When ferberite (iron tungstate) (start: r²SCAN+U) is calculated with spin-polarised G0W0 from r2SCAN+U, the energy of the lowest unoccupied d state above the CBM (G0W0 from r2SCAN+U) is 0.00 eV.
When LiNi3O4 (C2/m) (start: r²SCAN+U) is calculated with spin-polarised G0W0 from r2SCAN+U, the energy of the lowest unoccupied d state above the CBM (G0W0 from r2SCAN+U) is 0.00 eV.
When V3MoO6 (R3) (start: r²SCAN+U) is calculated with spin-polarised G0W0 from r2SCAN+U, the energy of the lowest unoccupied d state above the CBM (G0W0 from r2SCAN+U) is 0.00 eV.